r2SCAN gives Mo diffusion via vacancies in Al3 Ru2 (space group I4/mmm) (on Al's site, paired with a vacancy of Al, rich limits set by the pure elements or spontaneous vacancies, ignoring other compounds) (remark: this method missed its lab check; diffusion in real samples may be far faster) a Q with thermal equilibrium vacancies (Ru-rich limit) of 2.95 eV and a Q with thermal equilibrium vacancies (Al-rich limit) of 4.23 eV. r2SCAN+rVV10//rev-vdW-DF2 gives the reaction CHCCH* → CHC* + CH* on Hf/N-terminated HfN(100) (remark: the same calculation in rev-vdW-DF2 missed its lab check; the saddle is mainly another motion than the bond's breaking) an activation energy from the adsorbed reactant of 2.37 eV. harmonic transition-state theory on r2SCAN+rVV10//rev-vdW-DF2 gives CH₃N(ads) → CH₂N(ads) + H(ads) on Al-terminated NiAl(100) (remark: the same calculation in rev-vdW-DF2 missed its lab check on barriers) a decadic logarithm of the forward rate coefficient in s⁻¹ at 200 °C of 11.1, a decadic logarithm of the forward rate coefficient in s⁻¹ at 300 °C of 11.4, a decadic logarithm of the forward rate coefficient in s⁻¹ at 400 °C of 11.6 and a log10 of the reverse rate constant in s⁻¹ at 300 °C, per site at unit coverages of 9.4. harmonic transition-state theory on r2SCAN+rVV10//rev-vdW-DF2 gives the reaction ZrCp2Cl* + Al(CH3)3Cl* → Zr(CH3)Cp2Cl* + Al(CH3)2Cl* on Al-terminated D023-ZrAl3(110) (remark: the same calculation in rev-vdW-DF2 missed its lab check on barriers; a lower minimum lies just before the saddle; only an estimate, as no saddle converged) a log10 of the forward rate constant in s⁻¹ at 200 °C, per site at unit coverages of 0.1, a log10 of the forward rate constant in s⁻¹ at 300 °C, per site at unit coverages of 2.3 and a log10 of the forward rate constant in s⁻¹ at 400 °C, per site at unit coverages of 3.8. PBE0-D3(BJ) on r2SCAN+rVV10 geometries gives the reaction Ge-S + HBr → Ge-Br + H-S of one molecule with one Ge-S bond in GeS₂ with an amorphous structure (at one 2.22 Å bond picked as typical, with the attacked Ge bonded to 4 S, and the leaving S to 2 Ge at an angle of 106° to the bond) (remark: barely checked against measurements; a learned potential made the glass; probably about 0.2 eV too low, to judge by coupled cluster on molecules; the highest of 2 saddles) a reaction barrier measured from the free molecule and the empty glass of 0.69 eV and a reaction barrier measured from the molecule's most stable state beside the bond of 1.11 eV. rev-vdW-DF2 gives the band of the symmetric N-H stretch of NH2 bonded to two Mo (2 modes per cell) at the reacting site after the step N2H4 → NH2* + NH2* (N2H4 dissociates at its N-N bond) on pristine Mo(110) slab (1.1 nm² cell) (remark: such values missed their lab check in r2SCAN+rVV10; the product may have lower forms) a mean harmonic wavenumber weighted by IR intensity of 3298 cm-1. TASK predicts that a C dangling bond (backed by three C, a C on a Si site of the top layer) with added O near the interface of SiO2 on the polar faces of 4H-SiC (model 4) (1.1 Å into the 4H-SiC from interface 1, the Si face, (0001), of 4H-SiC against SiO2) (remark: one site in one model; shallow levels aren't counted; a lower structure may be missing; the passivant also bonds to other atoms; the defect moves or rebonds away from this site; its depth differs with its charge) has a stable charge state at the VBM of 4H-SiC of 1 e and a q at E_F = E_CBM (4H-SiC) of -1 e. LAK on r2SCAN geometries gives an O atom (neighbours Ga at 1.86 Å (which has 4 O), Ga at 1.98 Å (5 O), Ga at 2.00 Å (4 O), Ga at 2.14 Å (4 O); 3.1 Å from the defect) at an O vacancy (charge +1; the missing O was bonded to 2 Ga and 1 Zn; nearest metals Ga at 1.7 Å, Zn at 2.3 Å, Ga at 3.1 Å, Ga at 3.3 Å and Ga at 3.4 Å) in amorphous Ga-Zn oxide (Ga:Zn = 2:1) (remark: not checked against measurements; a learned potential made the glass; it may ionize in a larger cell; this form is never the stable one in HSE06) an isotropic ¹⁷O hyperfine constant a_iso of -70.1 MHz, a smallest-magnitude principal value of the ¹⁷O hyperfine tensor of -61.4 MHz, a ¹⁷O hyperfine principal value (intermediate in magnitude) of -61.6 MHz and a largest-magnitude ¹⁷O A-tensor principal component of -87.2 MHz. transition-state theory on HSE06-D3(BJ)//r2SCAN+rVV10 with a ωB97M-V cluster correction gives the etch step (*Si)(*SiH)2Si(OCH3) + HCl(g) → (*Si)(*SiH)SiCl(OCH3) + *SiH2 (HCl breaking the Si-Si chain bond) on hydrogen-terminated silicon (110) with one Si-H bond per top-layer atom (1.25 nm² cell) (remark: r2SCAN+rVV10 missed its lab check on barriers) a common logarithm of the rate in s⁻¹ per empty site for crossing the barrier from the gas at 1 Torr and 25 °C of -22.9, a common logarithm of the rate in s⁻¹ per empty site for crossing the barrier from the gas at 1 Torr and 250 °C of -11.8, a common logarithm of the rate in s⁻¹ per empty site for crossing the barrier from the gas at 1 Torr and 600 °C of -5.7, a log10(k/s⁻¹) for barrier crossing from the adsorbed state at 25 °C of -15.9 and a log10(k/s⁻¹) for barrier crossing from the adsorbed state at 250 °C of -3.7. r2SCAN+rVV10//rev-vdW-DF2 gives the reaction AlH(CH3)2* → Al(CH3)2* + H* on Al-terminated θ-CuAl2(001) precovered with 6.8 I per nm² (1.46 nm² cell) (remark: the same calculation in rev-vdW-DF2 missed its lab check on clean surfaces' barriers; the surface itself rearranges; an adsorbed state may be short-lived; the layer rearranges into a higher form than its reference, and a lower one may exist) an activation energy from the adsorbed reactant of 0.86 eV. r2SCAN gives near-interface W_Ga plus F in an a-HfO₂/a-InGaZnO₄ stack (2.8 Å into the amorphous InGaZnO4 from interface 1) (remark: one site in one model; its depth differs with its charge; not checked against measurements) an energy gain on capture of a free F atom (positive if bound) without change of the charge state +2 of 4.44 eV. binary-encounter-Bethe (BEB) theory on G0W0 levels//ωB97X-D3(BJ) gives gaseous Rh(MeCp)(C2H4) (name: (ethylene)(methylcyclopentadienyl)rhodium) (remark: not checked against measurements) a k_iz (Maxwellian, T_e = 2 eV) of 2e-15 m³/s, a k_iz (Maxwellian, T_e = 3 eV) of 1.1e-14 m³/s, a k_iz (Maxwellian, T_e = 5 eV) of 5.4e-14 m³/s and a k_iz (Maxwellian, T_e = 10 eV) of 2.3e-13 m³/s. r2SCAN on HSE06 geometries gives a pair made of an O atom occupying an As lattice site and antisite Ga on the As sublattice in zinc blende GaAs (space group F-43m) (charge 0, spin 1/2, about C1 symmetry) a net spin magnetization summed over all As sites of 0.39 electrons, a net spin magnetization summed over all Ga sites of 0.61 electrons and a net spin magnetization summed over all O sites of 0.00 electrons. rev-vdW-DF2 on r2SCAN+rVV10 geometries predicts that single Li atom on suspended monolayer h-BN with a B monovacancy, 4% biaxial tension applied (remark: the same calculation in r2SCAN+rVV10 missed its lab check) has an E_sheet + E_free atom − E_sheet+atom at the most stable site of 5.18 eV, a penetration transition-state energy vs. free atom of -4.25 eV, an energy change from an adatom on the pristine sheet to the most stable site of -5.00 eV and a ΔE_TS for passing through the sheet (ref. adatom on pristine sheet) of -4.07 eV. binary-encounter-Bethe (BEB) theory on Hartree-Fock orbitals with an ωB97M-V threshold predicts that gaseous BiI2 (name: bismuth diiodide) (remark: this method missed its lab check) has a total electron ionization (EI) cross-section maximum of 15.6 Å². rev-vdW-DF2 predicts that an ordered monolayer of the alkyne C12H5F17 (Ge-H* + R-C≡CH → Ge-CH=CHR*, R = 1H,1H,2H,2H-perfluorodecyl) on Ge(111), with one H on each top Ge atom (2.41 molecules per nm², 1 per cell) has a n(gauche) for the tail bonds of 0 per cell, a mean number of adsorbate–substrate bonds of 1 per molecule and a C(molecule)–Ge(surface) bond length of 1.95 Å. ωB97X-D3(BJ) gives the Ti(CH₃)Cl₃···HN(CH₃)₂ reactant complex on the gas-phase protonolysis pathway to Ti(N(CH₃)₂)Cl₃ + CH₄ (singlet) a H–C distance (bond formed in the reaction) of 2.89 Å and a bond order (Mayer) of the H–C bond formed on going from reactants to products of 0.00. binary-encounter-Bethe (BEB) theory on G0W0 levels//ωB97X-D3(BJ) predicts that gaseous ZnCl(OH) (name: chloro(hydroxo)zinc) (remark: not checked against measurements) has an electron-impact total ionization cross section (TICS) at 100 eV of 8.07 Å², an electron-impact total ionization cross section (TICS) at 200 eV of 6.96 Å², an electron-impact total ionization cross section (TICS) at 500 eV of 4.53 Å² and an electron-impact total ionization cross section (TICS) at 1000 eV of 2.90 Å². r2SCAN+rVV10 predicts that a surface Ti atom (bonded to 5 O, and to S of the adsorbate; 1.6 Å below the adsorbate-free surface's top heavy atom) beside intact adsorbed MeSH on hydroxylated (001) surface of anatase TiO₂ with 4.7 terminal OH groups per nm² (coverage 0.78 per nm²) (remark: the real surface's full reconstruction is left out) has a d_min(Ti–O) of 1.82 Å, a longest Ti–O bond of 1.98 Å and a Ti(surface)-S(adsorbate) bond distance of 2.71 Å. G0W0@ωB97X-D3(BJ)//ωB97X-D3(BJ) predicts that gaseous Cr(CO)5(NCMe) (name: (acetonitrile)pentacarbonylchromium) (remark: not checked against measurements) has an ionisation energy of occupied level 1, counted from the highest, degenerate levels grouped of 7.1 eV, an ionisation energy of occupied level 2, counted from the highest, degenerate levels grouped of 7.5 eV, an ionisation energy of occupied level 3, counted from the highest, degenerate levels grouped of 13.1 eV, an ionisation energy of occupied level 4, counted from the highest, degenerate levels grouped of 13.4 eV, an ionisation energy of occupied level 5, counted from the highest, degenerate levels grouped of 13.8 eV and an ionisation energy of occupied level 6, counted from the highest, degenerate levels grouped of 13.9 eV. r2SCAN ΔSCF on r2SCAN+rVV10 geometries gives an O atom (bonded to H and C; accepting an H bond from O, donating an H bond to O) of intact adsorbed acetylacetone (enol) on hydroxylated α-Al₂O₃(0001) surface with 5.1 terminal and 5.1 bridging OH groups per nm² (coverage 0.73 per nm²) (remark: a bond of the surface opens) an E_B(O 1s) (adsorbate-free surface E_vac = 0, calibrated to one experimental line) of 539.47 eV, an O 1s CLS relative to the substrate component of 2.95 eV, an O 1s initial-state shift vs. the substrate line of 2.69 eV and an O 1s XPS shift due to final-state effects, measured from the substrate's own peak of 0.26 eV. r2SCAN+rVV10 gives the reaction SiH3(g) + H* → SiH4(g) (abstraction by a radical) at a surface C atom on H-terminated (110) face of diamond (1.07 nm² cell) a transition-state Bader charge of the reacting C atom of -0.08 e, a transition-state Bader charge of the reacting H atom of -0.39 e and a transition-state Bader charge of the reacting Si atom of 2.44 e. transition-state theory on RPBE with r2SCAN+rVV10's prefactor predicts that a Mn adatom on Al(110) (remark: the same calculation in r2SCAN+rVV10 missed its lab check on barriers; the adatom is metastable, as it's lower once it enters or rearranges the surface; the prefactor is assumed, and may be tenfold off) has an exchange rate per path with a surface atom at 25 °C of 1.6e+06 s⁻¹, an exchange rate per path with a surface atom at 100 °C of 3.1e+07 s⁻¹, an exchange rate per path with a surface atom at 250 °C of 9.1e+08 s⁻¹ and an exchange rate per path with a surface atom at 400 °C of 5.9e+09 s⁻¹. HSE06 gives interstitial N in Al8SbAs7 (space group F-43m) (an ordered alloy) (remark: a lower state may be missing; a further charge may be stable; this method missed its lab check) a q_max (stable charge states) of 1 e and a minimum stable charge state of -3 e. TASK predicts that interstitial O atom in the vicinity of the a-HfO₂/a-InGaZn₄O₇ interface (0.1 Å into the amorphous InGaZn4O7 from interface 2, bonded to 2 O at charge +2, bonded to 1 Ga + 1 Hf + 1 Zn at charge -2) (remark: one site in one model; one charge is only metastable; the glass itself may hold the carrier; the same calculation in HSE06 missed its lab check) has a trap energy E_T − E_V for the +2/+1 transition, with respect to the a-InGaZn₄O₇ valence band of -0.72 eV. ωB97M-V//r2SCAN+rVV10 gives SiHCl₃ on freestanding 1L-WSe₂ (coverage 0.66 per nm², intact) (remark: not checked against measurements) an E_ads (negative for stable adsorption) of -0.46 eV. optB88-vdW//rev-vdW-DF2 predicts that adsorbed CH₃CH₂CH₂CH → adsorbed CH₃CH₂CH₂C + adsorbed H on η2-CuAl(001) with Al/Cu termination, lattice axes labelled so that b < c < a (remark: the same calculation in rev-vdW-DF2 missed its lab check) has an activation energy from the adsorbed reactant of 1.73 eV. PBEsol predicts that Ta at the coincidence interface of Rh(111) with β-Si3N4(0001) (one solute atom per 1.56 nm², matched at 25:3 surface cells, rotated by 30°, Si3N4 strained by 2% and 2%) (remark: the same calculation in r2SCAN missed its lab check; an idealized interface, with no sites tried inside the Si3N4; the fracture surfaces are metastable) has a change in ideal work of separation per segregant atom, Rice-Wang thermodynamic model, segregant on the Rh fracture surface (negative if embrittling) of 0.12 eV. HSE06 on r2SCAN geometries predicts that Si-site Cr at the Si-core 90° partial (Shockley type, basal plane) in C1 Si1 (space group P6₃mc) (4H polytype, Burgers vector 1/3⟨1-100⟩, line along ⟨11-20⟩, glide plane (0001), core structure: glide set, with the double-period reconstruction, one defect per 12.3 Å of line) (remark: not checked against measurements) has a charge transition level ε(-1/-2) in the bulk, relative to the VBM of 3.04 eV. PBEsol ΔSCF on r2SCAN+rVV10 geometries gives a C atom (in a molecule with no bond to the surface; bonded to 2 H and 2 C; one of 2 alike) of intact adsorbed Ru(EtCp)2 on 1 ML H(fcc)/Ru(0001) (coverage 0.99 per nm²) (remark: its lab check passed, but had no case like this) a C 1s BE (vs. E_F, one-point calibration to experiment) of 284.46 eV. rev-vdW-DF2 predicts that WO₂Cl₂_ad on the Si termination of tetragonal WSi₂(112) already bearing O adatoms at an areal density of 12.1 nm⁻² (1.24 nm² cell) (remark: the surface itself rearranges; the layer rearranges into a higher form than its reference, and a lower one may exist; an adsorbed state may be short-lived; it may split as it lands; may include a further rebuilding of the surface) has a shortest W–Si bond length between adsorbate and surface of 2.61 Å, a minimum W(ads)-W(surf) bond distance of 2.68 Å, a shortest Cl–Si bond length between adsorbate and surface of 2.11 Å, a shortest O–Si bond length between adsorbate and surface of 1.68 Å, a max. W-Cl bond length (adsorbate) of 2.68 Å and a W–O bond distance in the adsorbate of 1.88 Å. r2SCAN-D4/SMD//B3LYP-D4 predicts that the aqueous cleavage of the Si-H bond of SiH-H on an edge of a ten-atom cage cut from silicon and capped with H, as on a (100) face (a cluster model of silicon) by water (helped by NH3) (3 further explicit waters, etchant at 1 mol/L, associative path) (remark: this method missed its lab check; the change with temperature is unreliable) has a per-bond log10 TST rate (rate in s⁻¹) for 1 M etchant at T = 80 °C of -0.5.